With HSE06 with independent particles, we obtain for MgMo2S4 in P-1, no. 2 (wavelength: 193) an α_HSE06(193 nm) of 128.81 per μm and an ion-clamped IPA dielectric constant computed on HSE06 bands of 10.97.
Calculations on Ra3ThHg4 in P4/mmm, no. 123 with PBEsol yield a density of 10.56 g/cm3 and a N(E_F) of 0.63 per eV per atom.
With G0W0@r2SCAN, before the exciton, we obtain for BaPdP2O7 in C2/m, no. 12 a calculated G0W0 band gap without excitonic effects of 4.51 eV.
With r2SCAN+U, we obtain for ordered Zr0.8Ti0.2O in P31m, no. 157 a bulk modulus B of 200 GPa.